DFT results

Task: estimate the r2SCAN+rVV10 result for a wurtzite Al0.67Sc0.33N(0001) film sandwiched between Ti-terminated TiN(111) electrodes under short-circuit conditions (8 cation planes thick, ordered alloy with zigzag chains of the rarer cation, rock-salt TiN strained to fit the film, abrupt single-domain model, polarized from bottom to top, with one added H atom in the layer of cation plane 2 from the bottom, one per 55 Å², neutral cell, planes counted from the interface that the polarization points away from) (remark: not checked against measurements; the electrode is strained by up to 5.6%).
Answer: mean cation Bader charge in cation plane 1 2.13 e, mean cation Bader charge in cation plane 2 2.23 e, mean cation Bader charge in cation plane 3 2.23 e, mean cation Bader charge in cation plane 4 2.22 e, mean cation Bader charge in cation plane 5 2.23 e and mean cation Bader charge in cation plane 6 2.23 e

Q: What does r2SCAN+rVV10 give for a shorted capacitor of polar (Pca21) Hf0.5Zr0.5O2 (001) on Ti-ended TiN(111) and under Ta-ended TaN(111) (8 cation planes thick, ordered alloy, rock-salt TiN and rock-salt TaN strained to fit the film, abrupt single-domain model, polarization counted from cubic fluorite, polarized toward the top interface, planes counted from the interface that the polarization points away from) (remark: not checked against measurements)?
A: The mean cation Bader charge in cation plane 1 is 2.23 e, the mean cation Bader charge in cation plane 2 is 2.66 e, the mean cation Bader charge in cation plane 3 is 2.67 e, the mean cation Bader charge in cation plane 4 is 2.67 e, the mean cation Bader charge in cation plane 5 is 2.67 e and the mean cation Bader charge in cation plane 6 is 2.67 e.

Q: What does r2SCAN+rVV10 give for a short-circuited stack of SrO-terminated SrRuO3(001) bottom electrode, tetragonal P4mm PbTiO3 (001) film and Au(001) top electrode (17 cation planes thick, ending in TiO2, cubic perovskite SrRuO3 and fcc Au strained to fit the film, abrupt single-domain model, polarized away from the top interface, reached by spontaneous reversal from the opposite polarity, planes counted from the interface that the polarization points away from) (remark: not checked against measurements; the top electrode is strained by up to 5.7%)?
A: The mean cation Bader charge in cation plane 1 is 2.26 e, the mean cation Bader charge in cation plane 2 is 1.44 e, the mean cation Bader charge in cation plane 3 is 2.32 e, the mean cation Bader charge in cation plane 4 is 1.43 e, the mean cation Bader charge in cation plane 5 is 2.32 e and the mean cation Bader charge in cation plane 6 is 1.44 e.

Task: estimate the r2SCAN+rVV10 result for a zero-bias MIM junction of FE HfO2(111) (Pca2_1) with Ru(0001) on both sides (6 cation planes thick, hcp Ru strained to fit the film, abrupt single-domain model, polarization counted from cubic fluorite, polarized from bottom to top, with one O vacancy just under cation plane 6 from the bottom (by its place in the cubic fluorite), on a site that is fourfold in the bulk, one per 45 Å², neutral cell, planes counted from the interface that the polarization points away from) (remark: not checked against measurements; the vacancy moved to another sort of site, and these values are for that one).
Answer: mean cation Bader charge in cation plane 1 2.57 e, mean cation Bader charge in cation plane 2 2.66 e, mean cation Bader charge in cation plane 3 2.66 e, mean cation Bader charge in cation plane 4 2.66 e, mean cation Bader charge in cation plane 5 2.66 e and mean cation Bader charge in cation plane 6 2.41 e

Q: What does r2SCAN+rVV10 give for a shorted capacitor of wurtzite Al0.86B0.14N (0001) between Si-ended CoSi2(111) electrodes (8 cation planes thick, ordered alloy with zigzag chains of the rarer cation, fluorite-type CoSi2 strained to fit the film, abrupt single-domain model, planes counted from the interface that the polarization points away from) (remark: not checked against measurements; the electrode is strained by up to 7.1%; an electrode reconstructed)?
A: The mean cation Bader charge in cation plane 1 is 2.37 e, the mean cation Bader charge in cation plane 2 is 2.37 e, the mean cation Bader charge in cation plane 3 is 2.37 e, the mean cation Bader charge in cation plane 4 is 2.37 e, the mean cation Bader charge in cation plane 5 is 2.37 e and the mean cation Bader charge in cation plane 6 is 2.37 e.

Q: What does r2SCAN+rVV10 give for the Pt(111)/Pca2_1-Hf0.5Zr0.5O2(111)/Pt(111) junction in short circuit (6 cation planes thick, ordered alloy, fcc Pt strained to fit the film, abrupt single-domain model, polarization counted from cubic fluorite, with Ta in place of all the outermost cations and 1/2 O added for each outermost cation at its top interface, polarized away from the top interface, planes counted from the interface that the polarization points away from) (remark: not checked against measurements; an electrode reconstructed)?
A: The mean cation Bader charge in cation plane 1 is 2.91 e, the mean cation Bader charge in cation plane 2 is 2.67 e, the mean cation Bader charge in cation plane 3 is 2.67 e, the mean cation Bader charge in cation plane 4 is 2.67 e, the mean cation Bader charge in cation plane 5 is 2.67 e and the mean cation Bader charge in cation plane 6 is 2.58 e.

Q: What does r2SCAN+rVV10 give for a shorted capacitor of polar (Pca21) ZrO2 (001) between Ru(0001) electrodes (8 cation planes thick, hcp Ru strained to fit the film, abrupt single-domain model, polarization counted from cubic fluorite, polarized from bottom to top, with one O moved from the film's outermost layer into the electrode at the top interface, one per 80 Å², neutral cell, planes counted from the interface that the polarization points away from) (remark: not checked against measurements; the electrode is strained by up to 5.5%)?
A: The mean cation Bader charge in cation plane 1 is 2.58 e, the mean cation Bader charge in cation plane 2 is 2.68 e, the mean cation Bader charge in cation plane 3 is 2.68 e, the mean cation Bader charge in cation plane 4 is 2.68 e, the mean cation Bader charge in cation plane 5 is 2.68 e and the mean cation Bader charge in cation plane 6 is 2.68 e.

Task: estimate the r2SCAN+rVV10 result for a zero-bias MIM junction of FE Hf0.5Zr0.5O2(001) (Pca2_1) with W(110) on both sides (8 cation planes thick, ordered alloy, bcc W strained to fit the film, abrupt single-domain model, polarization counted from cubic fluorite, with Nb in place of the metal of the electrode's first plane at its top interface, polarized toward the top interface, planes counted from the interface that the polarization points away from) (remark: not checked against measurements).
Answer: mean cation Bader charge in cation plane 1 2.43 e, mean cation Bader charge in cation plane 2 2.67 e, mean cation Bader charge in cation plane 3 2.67 e, mean cation Bader charge in cation plane 4 2.67 e, mean cation Bader charge in cation plane 5 2.67 e and mean cation Bader charge in cation plane 6 2.67 e

Q: What does r2SCAN+rVV10 give for FE PbZr0.5Ti0.5O3 (tetragonal, P4mm, (001) orientation) between the O-terminated (101) faces of two RuO2 electrodes shorted together (11 cation planes thick, ending in (Zr,Ti)O2, ordered alloy, rutile RuO2 strained to fit the film, abrupt single-domain model, planes counted from the interface that the polarization points away from) (remark: not checked against measurements; the electrode is strained by up to 5.5%; an electrode reconstructed)?
A: The mean cation Bader charge in cation plane 1 is 2.43 e, the mean cation Bader charge in cation plane 2 is 1.40 e, the mean cation Bader charge in cation plane 3 is 2.46 e, the mean cation Bader charge in cation plane 4 is 1.41 e, the mean cation Bader charge in cation plane 5 is 2.47 e and the mean cation Bader charge in cation plane 6 is 1.41 e.

Task: estimate the r2SCAN+rVV10 result for the Ir(111)/Pca2_1-Hf0.5Zr0.5O2(111)/Ir(111) junction in short circuit (6 cation planes thick, ordered alloy, fcc Ir strained to fit the film, abrupt single-domain model, polarization counted from cubic fluorite, with 1/2 H added for each outermost cation at its top interface, polarized away from the top interface, planes counted from the interface that the polarization points away from) (remark: not checked against measurements).
Answer: mean cation Bader charge in cation plane 1 2.62 e, mean cation Bader charge in cation plane 2 2.67 e, mean cation Bader charge in cation plane 3 2.67 e, mean cation Bader charge in cation plane 4 2.67 e, mean cation Bader charge in cation plane 5 2.67 e and mean cation Bader charge in cation plane 6 2.55 e

Q: What does r2SCAN+rVV10 give for a shorted MIM capacitor with a wurtzite Al0.67Sc0.33N(0001) dielectric and W(110) electrodes (8 cation planes thick, ordered alloy with zigzag chains of the rarer cation, bcc W strained to fit the film, abrupt single-domain model, with 1 N added for each outermost cation at its top interface, polarized away from the top interface, planes counted from the interface that the polarization points away from) (remark: not checked against measurements; an electrode reconstructed)?
A: The mean cation Bader charge in cation plane 1 is 2.22 e, the mean cation Bader charge in cation plane 2 is 2.23 e, the mean cation Bader charge in cation plane 3 is 2.23 e, the mean cation Bader charge in cation plane 4 is 2.23 e, the mean cation Bader charge in cation plane 5 is 2.23 e and the mean cation Bader charge in cation plane 6 is 2.23 e.

Task: estimate the r2SCAN+rVV10 result for a shorted MIM capacitor with a wurtzite Ga0.67Sc0.33N(0001) dielectric and Pd(111) electrodes (8 cation layers thick, ordered alloy with zigzag minority-cation chains, fcc Pd strained to match the film, abrupt interfaces, single domain, layers numbered from the interface the polarization points away from) (remark: not checked against measurements).
Answer: mean cation Bader charge in cation plane 1 1.69 e, mean cation Bader charge in cation plane 2 1.70 e, mean cation Bader charge in cation plane 3 1.70 e, mean cation Bader charge in cation plane 4 1.70 e, mean cation Bader charge in cation plane 5 1.70 e and mean cation Bader charge in cation plane 6 1.70 e

Task: estimate the r2SCAN+rVV10 result for a short-circuited VN(001)/PbTiO3(001)/VN(001) heterostructure with PbTiO3 in the tetragonal P4mm phase (16 cation planes thick, ending in TiO2 below and PbO above, rock-salt VN strained to fit the film, abrupt single-domain model, polarized away from the top interface, planes counted from the interface that the polarization points away from) (remark: not checked against measurements; the electrode is strained by up to 5.3%).
Answer: mean cation Bader charge in cation plane 1 1.34 e, mean cation Bader charge in cation plane 2 2.23 e, mean cation Bader charge in cation plane 3 1.42 e, mean cation Bader charge in cation plane 4 2.26 e, mean cation Bader charge in cation plane 5 1.42 e and mean cation Bader charge in cation plane 6 2.27 e